[MACE-MPA-0 (machine-learned potential)] InPtAu6 (I4/mmm): compression modulus = 133 GPa
[r²SCAN] Ag7In (Pmmm), on the lattice of Ag7Al: compression modulus = 129 GPa
[GGA-PBEsol] InCuSc2O4 (P-6m2): compression modulus = 134 GPa
[PET-MAD-S 1.6 (machine-learned potential)] Li2AuTaSe2S2 (Fmm2): compression modulus = 35 GPa
[rigid-ion Morse (force field)] Sr3Sc4O9 (R3) (remark: doubtful): compression modulus = 132 GPa
[r²SCAN] Cd2CuC10N4O8H14Cl4 (P-1): compression modulus = 18 GPa
[HSE] CsMgP (P4/nmm): compression modulus = 18 GPa
[PET-OMat-S (machine-learned potential)] FeRhNi2 (P4/mmm): compression modulus = 173 GPa